DFT results

Formula; Space group; Method; Remark; Result
Sr2ScAsO6; P-3m1; r2SCAN, of the electrons alone, at long wavelengths; -; "index of refraction (n) 1.974; birefringence δ 0.025"
F7 I2 Ta1; C2/c; HSE; -; computed bandgap 2.23 eV
Cu1 Li1 S4; Pna21; r²SCAN; -; "mass density 3.24 g/cc; energy relative to competing phases 57 meV per atom; atomization energy per atom 3.30 eV atom⁻¹; density of states at the Fermi level 0.57 per eV per atom"
Ga1 In1 S2; C2/c; r2SCAN+rVV10; -; enthalpy of formation -0.66 eV atom⁻¹
Cl15 K6 Rb4 Tl5; P4/mmm; r2SCAN+rVV10; -; "lowest Γ-point optical vibrational wavenumber 8 cm⁻¹; highest zone-centre phonon wavenumber with the longitudinal-optical (LO) correction 201 cm⁻¹"
Ni1 Si2 Yb1 Zn1; I-4m2; r²SCAN; -; enthalpy of formation -0.60 eV atom⁻¹
Bi4 Li7 Pt4; P-43m; r2SCAN+rVV10; -; "planar-surface αs 39 %; ratio of the second-largest to the largest principal plasma energy 1"
NbMoO5Cl; Pm; optB86b-vdW; -; enthalpy of formation -2.21 eV atom⁻¹
O4 Se1 Te1; P21; HSE06+D3; -; computed bandgap 4.12 eV
Ac1 Br1 Te1; P4/nmm; r2SCAN, Reuss's bound at 300 K; -; BR (300 K, r2SCAN) 48.4 GPa
Cu1 K1 P2 Se5; P21/c; r2SCAN+rVV10, averaged at 300 K; -; average hole effective mass 2.69 m₀
ErPO4; I41/amd; r²SCAN; 4f levels left out; computed Eg^dir 6.95 eV
Ac4 As3 Br1; Pm-3m; r2SCAN+rVV10; -; "mass density 7.79 g/cc; energy relative to competing phases 53 meV per atom; atomization energy per atom 4.98 eV atom⁻¹; density of states at the Fermi level 0.33 per eV per atom"
Al2 F15 Lu3; R-3c; r²SCAN; -; enthalpy of formation -4.14 eV atom⁻¹
K1 Pb2 Sb1 Te4; C2/m; r2SCAN+rVV10; without LO-TO splitting; highest-frequency Γ mode without LO–TO splitting 147 cm⁻¹
lead hafnate (PbHfO3); R3c; the Wannier-Mott model (on r2SCAN's masses and permittivity); -; "Wannier-Mott exciton binding energy 0.119 eV; Wannier-Mott exciton radius 10.9 angstrom"